formula & space group & case & functional & result & expt. \\
\hline
high-temperature clinoenstatite (MgSiO$_{3}$) & - & (001)-oriented surface, 9.8 Å thick & r2SCAN+rVV10 & calculated band gap 3.7 eV & bulk MgSiO3 (enstatite, Pbca): band gap 8.8 eV (300 K, normal-incidence specular reflectance) \\
ZrHfSi$_{2}$O$_{8}$ & No. 119 & neutral Zr vacancy, 48-atom host supercell & PBEsol & mean outward shift of the defect site's first shell of neighbours 0.140 Å; largest shift of a host atom 0.255 Å & - \\
Ba3ZnP2S & P4/mmm & (110) surface, 9.9 Å film & HSE06@PBE & calculated band gap 1.2 eV & - \\
δ′-LiAl3 & Pm-3m & (111) surface, 6.9 Å film & PBE & calculated band gap 0.0 eV & - \\